With HSE06, we obtain for monoclinic SrPdF₅ (C2/c, no. 15) a theoretical least direct gap of 2.97 eV.

With HSE06, we obtain for CuHgInTe3 (I-42d) a magnetic moment of 0.00 μB/atom.